DFT results

compound & space group & theory & result \\
\hline
trigonal Rb$_{2}$Al$_{2}$Sb$_{2}$O$_{7}$ & P-3m1, No. 164 & r²SCAN & rms displacement along one axis at 0 K (Rb) 0.050 Å; rms displacement along one axis at 0 K (Al) 0.046 Å; rms displacement along one axis at 0 K (Sb) 0.038 Å; rms displacement along one axis at 0 K (O) 0.064 Å \\
orthorhombic NiFeO(PO$_{4}$) & Pnma, No. 62 & r²SCAN+U & rms displacement along one axis at 0 K (Ni) 0.040 Å; rms displacement along one axis at 0 K (Fe) 0.039 Å; rms displacement along one axis at 0 K (P) 0.038 Å; rms displacement along one axis at 0 K (O) 0.056 Å \\
orthorhombic potassium manganese bromide (KMnBr$_{3}$) & Pnma, No. 62 & r²SCAN+U+rVV10 & rms displacement along one axis at 0 K (K) 0.068 Å; rms displacement along one axis at 0 K (Mn) 0.053 Å; rms displacement along one axis at 0 K (Br) 0.051 Å \\
Zn3Ta2O8 & C2/c & r²SCAN & rms displacement along one axis at 0 K (Zn) 0.043 Å; rms displacement along one axis at 0 K (Ta) 0.029 Å; rms displacement along one axis at 0 K (O) 0.055 Å \\
NiCu3 & Cmmm & r²SCAN & rms displacement along one axis at 0 K (Ni) 0.041 Å; rms displacement along one axis at 0 K (Cu) 0.040 Å \\
monoclinic RuAsP & P2/m, No. 10 & r²SCAN & rms displacement along one axis at 0 K (Ru) 0.030 Å; rms displacement along one axis at 0 K (As) 0.034 Å; rms displacement along one axis at 0 K (P) 0.043 Å \\
orthorhombic Ba$_{4}$MgSi$_{2}$N$_{6}$ & Fddd, No. 70 & r²SCAN & rms displacement along one axis at 0 K (Ba) 0.039 Å; rms displacement along one axis at 0 K (Mg) 0.052 Å; rms displacement along one axis at 0 K (Si) 0.043 Å; rms displacement along one axis at 0 K (N) 0.062 Å \\
monoclinic scandium zirconium oxide (Sc$_{3}$ZrO$_{6}$) & P2$_{1}$/m, No. 11 & r²SCAN & rms displacement along one axis at 0 K (Sc) 0.040 Å; rms displacement along one axis at 0 K (Zr) 0.033 Å; rms displacement along one axis at 0 K (O) 0.052 Å \\